First-principles data

Formula  Symmetry  Case  Functional  Remark  Result  measured
Hf5Ru4Co  P4/mmm  -  r2SCAN+rVV10  -  volume 16.4 Å³ per atom  -
Mg3Pd12Al  P4/mmm  neutral Pd monovacancy (site 2 of 5), supercell size: 32 atoms  r2SCAN+SOC  -  density of states within about 0.4 eV of the Fermi level 0.749 states/eV per atom  -
Sc2ZnAl2  P4/mbm  (100) surface, 6.5 Å film  PET-OMat-S (machine-learned potential)  -  surface energy 1.34 J/m²  -
TaMnRh6  P4/mmm  -  r2SCAN+rVV10  -  density of states within about 0.4 eV of the Fermi level 0.896 states/eV per atom; spin polarisation near the Fermi level 14.31 %; largest spin moment on one atom 3.860 μB  -
Y3Sc5N8  P2/m  neutral N monovacancy (site 4 of 4), pure-element reservoirs, 32-atom supercell  PET-OMat-S (machine-learned potential)  -  formation energy 3.33 eV  -
Ba2In2O5  C2/c  neutral In vacancy, 36-atom cell  vdW-DF2  -  net spin moment of the cell 3 μB; largest spin moment on one atom 0.631 μB  -
Au3Cu  R-3m  (11-20) surface, 8.5 Å film  HSE06  -  computed band gap 0.00 eV  bulk Au3Cu (ordered L1_2, Pm-3m): band gap 0 eV (metallic, no gap)
ScTe  Fm-3m  -  PBEsol  -  density of states within about 0.4 eV of the Fermi level 0.755 states/eV per atom  -
TiPd5Cu2  I4/mmm  -  PET-MAD-S 1.6 (machine-learned potential)  -  lowest optical phonon at the zone centre (negative if imaginary) 100.9 cm⁻¹  -
AgAlO2  -  (100) film, about 11 Å thick, with Cu for the outermost Ag  HSE06  -  computed band gap 1.49 eV  -
thortveitite (Sc2Si2O7)  C2/m  Si-site Ir, substitution level 1/8  mBEEF  doubtful  computed widest gap near the Fermi level 1.293 eV  -
Mg3HgZn2S6  Cm  Au substituting for Mg (site 2 of 3), 1 in 9  PBEsol+D3  doubtful: it includes the strain energy of another functional's geometry  substitution energy 4.33 eV  -
MoRh2Zn  P4/mmm  -  PBEsol  -  elastic Debye temperature 449.3 K  -
BaAl4O7  P6_3/m  -  HISS  -  volume 11.4 Å³ per atom  -
LaPdIn4Ga2  P4/mmm  neutral H interstitial defect, supercell size: 32 atoms  r2SCAN  -  largest shift of a host atom 0.169 Å  -
Sc3CoZn2  P4/mmm  -  HSE06  -  magnetic moment 0.06 μB per atom  -
VCo9Al2  P4/mmm  neutral Al monovacancy, pure-element reservoirs, 48-atom supercell  PBEsol  doubtful  formation energy 3.29 eV  -
Hf2Au3Cu  -  (110) surface slab, ~7 Å thick, outermost Au replaced by Hg  BEEF-vdW  doubtful: the run may have ended in a false, metastable or unconverged electronic or spin state  magnetic moment 0.05 μB per atom  -
MgCuP  P4/nmm  -  PBEsol  -  elastic constant C33 173.1 GPa; elastic constant C44 61.84 GPa; Poisson's ratio (Hill average) 0.292  -
SrRhAs  P63/mmc  -  PBEsol  -  density of states within about 0.4 eV of the Fermi level 0.763 states/eV per atom  -
NbMnRh6  P4/mmm  Nb-site Hf, substitution level 1/4  PBEsol  -  substitution energy -0.61 eV  -
FeCo5  P4/mmm  -  PBEsol+DMFT  -  largest lasting moment of a d shell in the paramagnet 1.971 μB; largest instantaneous moment of a d shell 2.495 μB  -
Ru2CoNi2Al5  P4mm  -  HSE06  doubtful: it includes the strain energy of another functional's geometry  formation energy -0.75 eV per atom  -
Nb4Mn5Al  P4/mmm  neutral Nb-on-Al antisite, 40-atom cell  PBEsol  -  mean outward shift of the defect site's first shell of neighbours 0.024 Å; largest shift of a host atom 0.108 Å  -
BaTl2S2  R-3m  Zn substituting for Tl, 1 in 14  LDA  -  net spin moment of the cell 0.990 μB; largest spin moment on one atom 0.209 μB  -
RuCu3Zn4  P4/mmm  neutral Zn monovacancy, supercell size: 32 atoms  r2SCAN+SOC  -  density of states within about 0.4 eV of the Fermi level 0.348 states/eV per atom  -
MgZnAl4O8  Amm2  -  PBEsol  -  density 4.474 g/cm³; mean distance to the nearest neighbour 1.907 Å; lattice constant a 9.437 Å; lattice constant b 2.784 Å; lattice constant c 9.199 Å; mean distance from Mg to its 6 nearest neighbours 2.142 Å  -
PtAu2  I4/mmm  -  HISS  -  density of states within about 0.4 eV of the Fermi level 0.304 states/eV per atom  -
Zr2WMo3  R-3m  neutral W-on-Mo antisite, 24-atom cell  rSCAN  -  density of states within about 0.4 eV of the Fermi level 0.542 states/eV per atom  -
ordered Ga0.625Al0.375P  Pm  P-site Sn (site 1 of 8), substitution level 1/16  r2SCAN  doubtful: the moment doesn't fit the electron count, so bands are partly filled on this k-mesh  net spin moment of the cell 0.556 μB; largest spin moment on one atom 0.103 μB  -
BaSr2Zn  C2/m  Zn-site In, substitution level 1/8  r2SCAN  -  lattice constant a 8.207 Å; lattice constant b 8.211 Å; lattice constant c 11.38 Å; mean distance from the doped site to its 8 nearest neighbours 3.516 Å; change in volume per atom 1.066 %  -
(010) TaRu3Co2Al4 surface  Amm2  thickness t = 6.3 Å  PBEsol  -  work function 4.77 eV  -